Computed values

formula  space group  case  theory  result
S3Zr2  P-31c  -  MS0  density of electronic states g(E) within roughly 0.4 eV on either side of the Fermi level 0.403 states/eV per atom
CsRbTe  P4/nmm  neutral Te vacancy defect, 24-atom cell  r²SCAN  average outward movement of the atoms coordinating the defect site 0.081 Å; largest displacement of a host atom 0.086 Å